Computed values

Within DFT-r2SCAN, Mg2Si2AsP3 [C2] is found to have a speed of sound (longitudinal, polycrystalline) of 6.884 km/s, a speed of sound (shear waves, polycrystal) of 3.728 km/s and a ΘD (elastic) of 446.2 K.